When a Zr atom occupying a C lattice site (Zr(C)) in 4H-SiC (off-center Zr_C at the k site of the 4H polytype, q = +1, 1 unpaired electron, 1×10²⁰ defects cm⁻³, without phonon-carrier scattering, isotropic average) is calculated with r²SCAN + T-matrix and Boltzmann transport (remark: this method missed its lab check on dopants that give free carriers; the defect's scattering is probably a little low; leaves out scattering by the defect's spin or reorientation), the lattice thermal conductivity κ_L at 200 K is 218 W/m·K, the lattice thermal conductivity κ_L at 400 K is 100 W/m·K and the lattice thermal conductivity κ_L at 600 K is 70.7 W/m·K.